Cu3GaLa2 (space group Fmmm), point defect Pd_Cu (site 2 of 2), 8.33% Pd doping by DFT (r2SCAN) -> unit-cell parameter a 7.934 Å, lattice constant b 8.667 Å, unit cell dimension c 15.14 Å, ⟨dNN⟩ (dopant site, 3-fold coordination) 2.584 Å, change in average atomic volume 0.313 %